{"compound": "Cd2SnSiAs4", "space_group": "I-42m, #121", "method": "PBEsol", "remark": "without LO-TO splitting", "top optical phonon [cm⁻¹]": 384}
{"compound": "FeCu5Pt2", "space_group": "I4/mmm, #139", "method": "EAM (force field)", "remark": "not the ground state", "elastic Debye temperature [K]": 277.0}
{"compound": "RhCuTe4", "space_group": "P2/m, #10", "system": "at 2 GPa", "method": "HSE06", "density of states within about 0.2 eV of the Fermi level [states/eV per atom]": 0.251}
{"compound": "WC-type RuB", "method": "r2SCAN", "remark": "without LO-TO splitting", "top optical phonon [cm⁻¹]": 545}
{"compound": "LiSnBr3", "space_group": "P2_1/m, #11", "system": "+1.12% shear strain between [100] and [010]", "method": "HSE06", "calculated smallest direct gap [eV]": 3.524}
{"compound": "vacancy-ordered double perovskite Cs2SnCl6", "method": "r2SCAN", "density [g/cm³]": 3.469, "mean distance to the nearest neighbour [Å]": 2.731, "lattice constant a [Å]": 10.46, "mean distance from the Sn site to its 6 nearest neighbours [Å]": 2.454, "experiment": "a = 10.381 Å (cubic)"}
{"compound": "KMnSe2", "space_group": "I-4m2, #119", "system": "on the lattice of KMnTe2", "method": "PBEsol", "lowest optical phonon at the zone centre (negative if imaginary) [cm⁻¹]": 40.04}
{"compound": "Cd5ZnSe2Te4", "space_group": "P3m1, #156", "method": "PBEsol", "shear modulus (Hill average) [GPa]": 15.60, "Young's modulus (Hill average) [GPa]": 41.99, "elastic constant C11 [GPa]": 69.78, "elastic constant C12 [GPa]": 34.14, "elastic constant C13 [GPa]": 31.21}